## Al9Ir2Ca [P6/mmm], Cu(Ir), x_Cu = 16.7%
r2SCAN-L results
average DOS within approximately ±0.4 eV of the Fermi level: 0.251 states/eV per atom

## HgCsBrI2 (001) surface [P21/m], slab thickness = 8.2 Å
DFT-PBEsol results
calculated bandgap: 2.30 eV

## ordered Ta1.75Nb0.25N [P3m1]
DFT (LDA) results
average DOS within approximately ±0.4 eV of the Fermi level: 0.420 states/eV per atom

## Ti5O [C2/c], neutral V(O), 36-atom simulation cell, Ti-rich chemical potentials
DFT-HSE06 results
remark: doubtful: it includes the strain energy of another functional's geometry
defect formation enthalpy ΔHf: 0.11 eV

## AlRu4Sc2Mg [P4/mmm], neutral Sc(Mg), 32 atoms per supercell
r2SCAN+D3(BJ)-ATM results
average DOS within approximately ±0.4 eV of the Fermi level: 0.886 states/eV per atom

## RhBa4O [P2/m], neutral V(Rh), 24 atoms per supercell
HSE03 results
average DOS within approximately ±0.4 eV of the Fermi level: 0.673 states/eV per atom

## Th5Pb3 [P63/mcm], Zr substituting for Th (8-fold site), 1 in 20
BEEF-vdW results
average DOS within approximately ±0.4 eV of the Fermi level: 1.061 states/eV per atom

## Zn2SeTe [P3m1], neutral Te interstitial, 36-atom cell
DFT-HSE06 results
calculated largest spacing between adjacent energy levels near the Fermi level: 1.587 eV
calculated energy separation between the highest filled and lowest empty states: 1.587 eV
expt.: undoped ZnSe0.5Te0.5 (alloy, F-43m): band gap = 2.12 eV

## FeRbCs2F6 (110) surface [Fm-3m], slab thickness = 6.5 Å
DFT-r2SCAN results
EA: 2.80 eV

## Al2GaPdRh2Hf3 (010) surface [Amm2], slab thickness = 18.6 Å
DFT-HSE06 results
calculated bandgap: 0.00 eV

## Zn2Cu4Ge2S4TeSe3 [P1]
DFT-HSE06 results
calculated bandgap: 0.99 eV

## YBiO2Se [Cmcm]
DFT (LDA) results
remark: doubtful: it includes the strain energy of another functional's geometry
ΔH_mix relative to Bi2O2Se (I4/mmm) and Y2O2Se (I4/mmm): 20.11 meV/atom

## Ruddlesden-Popper Ba2SnO4 [I4/mmm], Br substituting for O (next to 1 Sn), 1 in 20
DFT-r2SCAN results
a: 4.197 angstrom
length of lattice vector c: 13.80 angstrom
d_avg (doped site to nearest atom): 2.806 angstrom
change in average atomic volume: 5.620 %

## ordered W0.5Mo0.5S2 [Cmm2], two-dimensional structure, 4L
r2SCAN+D3(BJ) results
energy of cleavage: 0.45 J/m²

## Heusler Co2MnSi, Ti(Co), 1 out of 16
DFT-PBEsol results
remark: doubtful
average DOS within approximately ±0.4 eV of the Fermi level: 0.505 states/eV per atom
degree of spin polarisation around EF: 32.88 %
net spin magnetic moment per cell: 35.69 Bohr magnetons
largest single-site spin moment (m_max): 2.850 Bohr magnetons

## ZnCa2O3 [Immm], neutral V(O) (site 1 of 2), 30 atoms per supercell
DSH results
calculated largest spacing between adjacent energy levels near the Fermi level: 2.767 eV
calculated energy separation between the highest filled and lowest empty states: 2.462 eV

## SnMgCa2BaSiO8 [P3]
optPBE-vdW results
remark: doubtful
hole effective mass mh* harmonically averaged over directions: 3.049 m₀

## MoK2O3S [P-1], F(S), 1 out of 4
DFT-r2SCAN results
substitution energy E_sub: -1.45 eV

## AlGa4P3Sb2 [Cm]
B1WC results
calculated largest spacing between adjacent energy levels near the Fermi level: 1.338 eV
calculated energy separation between the highest filled and lowest empty states: 1.338 eV

## Ga3N2P (110) surface [Cmc21], slab thickness = 10.2 Å
TASK results
calculated bandgap: 2.80 eV

## Ca3Cu2O5 [Immm], (010) surface, 5.7 Å film
DFT-HSE06 results
calculated bandgap: 1.01 eV

## MgLi2Br4 [Cmmm], Zn(Mg), 1 out of 8
DD-RSH-CAM results
calculated largest spacing between adjacent energy levels near the Fermi level: 6.950 eV
calculated energy separation between the highest filled and lowest empty states: 6.950 eV

## MgIr2In [Fm-3m], neutral Mg-on-In antisite, 32-atom cell, from the pure elements
PET-OMat-S (machine-learned potential) results
defect formation enthalpy ΔHf: -0.08 eV

## Ga8Sr3 [P-1]
DFT-PBEsol results
average DOS within approximately ±0.4 eV of the Fermi level: 0.396 states/eV per atom